{"compound": "Mg8AgZn2", "space_group": "C2/m", "system": "(010) surface, ending in Mg8AgZn2 over Mg8AgZn2", "method": "DFT-r2SCAN", "surface energy [J m⁻²]": 0.80}
{"compound": "monoclinic EuUI6", "space_group": "C2/c", "system": "(010) facet, top layer 2 I, then EuUI4", "method": "r2SCAN+rVV10", "surface energy [J m⁻²]": 0.28}